| Crystal | Symmetry | Case | Functional | Remark | E(α = 1 μm⁻¹) [eV] |
|---|---|---|---|---|---|
| NbOF2 | No. 5 | gap: HSE06, wavelength: 589, thickness: 500 | r2SCAN with independent particles and HSE06's gap, where absorption reaches 1 per μm | by direct transitions alone, 0.09 eV above the indirect gap | 1.54 |